Q: What does r2SCAN+rVV10 give for monoclinic Ba₃Li₄Si₂N₆ in C2/m?
A: The V/N is 13.3 Å³/atom.

Task: estimate the r²SCAN result for CsSnF3 in R3m.
Answer: static dielectric constant for point-charge screening 13.1

Task: estimate the r²SCAN result for antifluorite lithium telluride.
Answer: conduction-band density of states effective mass 0.77 m_e, density of states effective mass of holes mdh 2.56 m_e, average hole effective mass (r2SCAN) 0.78 m_e, minimum energy separation to the next conduction band for states near the CBM 2.06 eV, smallest principal value of the conduction-band effective mass tensor 0.36 m_e and heaviest principal electron mass 0.36 m_e

Task: estimate the r²SCAN result for cubic HgAu in Pm-3m.
Answer: D_calc 16.81 g cm⁻³, cohesive energy of the solid 1.83 eV atom⁻¹ and DOS at the Fermi level 0.346 per eV per atom